Simulation summary

| Crystal | Space group | Case | Method | Remark | Result |
|---|---|---|---|---|---|
| GaN | - | Cr_{Ga}, charge +1, spin 1, about C3v symmetry, nucleus: Ga with 4 N at 1.94 to 1.96 Å, 6.07 Å from the atom with the most spin, mean of 6 alike | r2SCAN on HSE06 geometries | the isotropic part lacks core polarization; in a test radical the isotropic part was over 25% off the all-electron value | isotropic hyperfine parameter a(⁶⁹Ga) 1.01 MHz; axial hyperfine coupling constant b of ⁶⁹Ga (with A∥ = a + 2b) 0.08 MHz |
| decomposition of adsorbed CHCCHCHCCHC to adsorbed CCHCHCCHC and adsorbed CH on the Ru(10-11) surface | - | - | harmonic transition-state theory on RPBE//rev-vdW-DF2 | no saddle, as the path falls straight to the products | decadic logarithm of the forward rate coefficient in s⁻¹ at 200 °C 9.7; decadic logarithm of the forward rate coefficient in s⁻¹ at 300 °C 10.3; decadic logarithm of the forward rate coefficient in s⁻¹ at 400 °C 10.6; 300 °C reverse rate constant per site at unit coverages, log10(k/s⁻¹) -1.2 |
| TiCp2Cl2 adsorbed on bare Cu(111) | - | coverage 1.14 per nm², intact | r2SCAN+rVV10 | - | net Bader charge of the adsorbate -0.53 e; change in work function on adsorption (ΔΦ) -1.49 eV; modulus of the adsorbate's Hirshfeld-projected spin magnetic moment 0.89 μ_B |
| Si | - | Au_{Si}-F_{i}, net spin 2 μB at charge 0 and 1 μB at charge -1 | DFT (r2SCAN) | it has rearranged away from the named sites; the spin is unsure; this method missed its lab check | (0/-) defect level above the top of the valence band 0.67 eV; (0/-) defect level below the bottom of the conduction band 0.11 eV |
| one V atom on free-standing monolayer 1H-MoS2 with two S vacancies, one in each face and as close as they can be | - | where it lands | r2SCAN+rVV10 | - | atoms-in-molecules (AIM) charge on V 0.93 e; Hirshfeld magnetic moment of V 1.61 μ_B; M_tot 1 μ_B; shortest V-Mo distance 2.51 Å; shortest V-S distance 2.75 Å |
| monoclinic HfO2(-111) hydroxylated to 2.3 bridged and 2.3 terminal OH groups/nm² | - | C atom (bonded to 3 H and N; one of 10 alike) of intact adsorbed Ta(NMe2)5, coverage 0.76 per nm² | r2SCAN on r2SCAN+rVV10 geometries | at best metastable, as a reacted form is lower | ground-state q_Bader(C) 0.43 e; final-state Bader charge of C, including the core-hole charge -0.76 e; gain in QTAIM electron population of the adsorbate due to the core hole (exaggerates the charge transfer) 0.12; difference between the highest and lowest initial-state C 1s shifts of like atoms 0.44 eV |
| intact O2 molecule in the interstitial space of amorphous In–Ga–Zn oxide (In/Ga/Zn = 5/1/3) | - | at a site beside a void where it rests at charge 0 as a triplet O2 molecule, with O bonded to no metal, and O bonded to no metal | HSE06 (relaxed in HSE06) | a learned potential made the glass; not checked against measurements, and a related check on crystals missed; one site in one model | (0/2-) defect level below the bottom of the conduction band -0.05 eV; (0/-) defect level below the bottom of the conduction band 0.15 eV; (-/2-) defect level below the bottom of the conduction band -0.25 eV |
| amorphous SiO2 surface carrying 4.1 × 10¹⁴ OH/cm² | - | band of the O-H stretch of weakly hydrogen-bonded OH bonded to Si (one mode per cell) at the reacting site after the step O-H* + Si(nPr)Cl3 → O-Si(nPr)Cl2* + HCl, 1.5 nm² cell | DFT (PBEsol) | such values missed their lab check in r2SCAN+rVV10; one small patch, and a learned potential made the glass; the product may have lower forms | vibrational frequency in the harmonic approximation 3435 cm⁻¹ |
| the gas-phase dissociation BCl3(NCMe) → BCl2(NCMe) + Cl | - | NCMe: acetonitrile | ωB97M-V//ωB97X-D3(BJ) | not checked against measurements | bond dissociation energy at 0 K 3.68 eV |
| β-Si3N4 | - | Pt_{Si} | hybrid DFT (HSE06) | - | distance between Pt and its nearest neighbor N in the +1 charge state 1.84 Å; off-centre displacement of the Pt atom at charge +1 0.34 Å; distance between Pt and its nearest neighbor N in the 0 charge state 1.87 Å; off-centre displacement of the Pt atom at charge 0 0.42 Å; distance between Pt and its nearest neighbor N in the -1 charge state 1.96 Å; off-centre displacement of the Pt atom at charge -1 0.40 Å |
| gas-phase dissociative ionization e⁻ + CF3C≡CH → CF3⁺ + C2H + 2 e⁻ | - | parent molecule: 3,3,3-trifluoropropyne | r2SCAN-D4//ωB97X-D3(BJ) | - | thermochemical onset at 0 K 14.22 eV |
| amorphous In-Ga-Zn oxide (In:Ga:Zn = 2:1:2) | - | O atom (neighbours Zn at 1.91 Å (which has 4 O), Zn at 1.99 Å (3 O), In at 2.10 Å (6 O), Zn at 2.13 Å (5 O); 2.97 Å from the defect) at interstitial H (charge -1; as H on metal; nearest metals Zn at 1.6 Å, Zn at 1.7 Å, Ga at 2.8 Å, Zn at 3.3 Å and Ga at 3.3 Å) | r2SCAN ΔSCF | not checked against measurements; a learned potential made the glass; usually not the lowest form at this charge; without the cell's charged background, about 0.2 eV higher per unit of positive charge | O 1s binding energy relative to the average for oxygen in the defect-free film 0.11 eV |
| InGaZnO4 in the amorphous phase | - | In atom (bonded to 5 O; 2.49 Å from the defect) at an O vacancy holding two H (charge 0; as two H on metals; the missing O was bonded to 1 Ga and 3 Zn; nearest metals Zn at 1.7 Å, Zn at 1.9 Å, Zn at 2.5 Å, Ga at 3.1 Å and In at 3.4 Å) | LAK on r2SCAN geometries | such values missed their lab check, which had only other elements; a learned potential made the glass | C_Q (e²qQ/h) of ¹¹⁵In 245 MHz |
| hydrogenated silicon-rich silicon nitride (SRN, a-SiN:H, H atomic fraction 13%) represented by Si52N56H16 | - | reaction Si-Si + HF → Si-F + H-Si of one molecule with one Si-Si bond, at one 2.41 Å bond picked as typical, with the attacked Si bonded to 1 H, 2 N and 1 Si, and the leaving Si to 3 N and 1 Si at angles of 107°, 110° and 111° to the bond, in the product | r2SCAN+rVV10 | the glass is a bond-switching model | Bader atomic charge Q of the attacked silicon centre 3.05 e; atoms-in-molecules (AIM) net charge of the leaving silicon 2.98 e; Bader charge on the F atom of the molecule -0.87 e; transferred-H Bader charge -0.68 e |
| 3C-SiC | F-43m | Cl on C's site, with the pure elements as reservoirs | hybrid DFT (HSE06) | not checked against measurements | defect formation energy with EF halfway between the VBM and CBM 3.48 eV; favored charge state for the Fermi level at the gap center 3 e; formation energy E_f of the defect with charge +3 for a Fermi level at the top of the valence band 0.14 eV; formation energy E_f of the defect with charge +2 for a Fermi level at the top of the valence band 1.53 eV; formation energy E_f of the defect with charge +1 for a Fermi level at the top of the valence band 3.26 eV |
| the aqueous equilibrium [In(H2O)6]³⁺ + C5HF6O2⁻ ⇌ [In(C5HF6O2)(H2O)4]²⁺ + 2 H2O | - | ligand, in any protonation state: hexafluoroacetylacetonate | PBE0-D3(BJ)/SMD//B3LYP-D4 with no outer waters | the same calculation in ωB97M-V/SMD missed its lab check; the method's mean absolute error on like measurements is 8.8 log units | base-10 logarithm of the binding constant K at 25 °C 7.9 |